{"formula": "BiGeLa", "sg": "Cmcm, No. 63", "case": "(041) facet", "xc": "r²SCAN", "E_vac − E_F [eV]": 4.24}
{"formula": "Ti3N2", "sg": "R-3c", "case": "(11-26) surface", "xc": "GGA-PBEsol", "E_vac − E_F [eV]": 3.29}